hydrogen-passivated Si(100)-2×1 surface with a single H on every dimer atom, surface Si atom (bonded to H and 2 Si, and to Cl of the adsorbate; level with the adsorbate-free surface's top heavy atom) beside reacted SOCl2 (split into ClOS (on Si) and Cl (on Si)), coverage 0.85 per nm² by PBEsol ΔSCF on r2SCAN+rVV10 geometries (remark: its lab check passed, but had no case like this; other products may be lower) → BE(Si 2p3/2) relative to E<sub>vac</sub> of the surface prior to adsorption (single-line experimental calibration) 105.01 eV, ΔBE(Si 2p3/2) vs. the substrate peak 1.02 eV